DFT results

optB88-vdW//r2SCAN+rVV10 gives RuO4 adsorbed on a full inhibitor layer of acetic acid (bound by AcOH + OH* → C2H3O2* + H2O; 3.4 per nm²) on amorphous SiO<sub>2</sub> surface with an OH density of 4.1 nm⁻² (1.45 nm² cell) (remark: not checked against measurements; one patch of a glass that a learned potential made; the slab has a lower form) a molecular ΔE<sub>ads</sub> (negative for binding) of -0.63 eV.